| formula | symmetry | method | result |
|---|---|---|---|
| K$_3$Pu(PO$_4$)$_2$ | No. 11 | r2SCAN meta-GGA | effective hole mass parallel to b 22 m_e |
| TlUO$_2$(HSeO$_3$)(SeO$_3$) | No. 14 | r2SCAN meta-GGA | hole effective mass at 16 degrees from the direction perpendicular to the ab plane 2.5 m_e; hole mass 16° off the a-axis 9.3 m_e; effective hole mass parallel to b 26 m_e |
| SrGaIrO$_5$ | No. 15 | r2SCAN meta-GGA | c-axis hole effective mass 0.84 m_e; effective hole mass parallel to b 7.3 m_e; effective hole mass m$_h$ along the reciprocal axis a* 30 m_e |
| La2HCl3 | C2/m | r2SCAN+rVV10 | hole effective mass at 20 degrees from the direction perpendicular to the ab plane 2.2 m_e; effective hole mass parallel to b 3.8 m_e; hole mass 20° off the a-axis 16 m_e |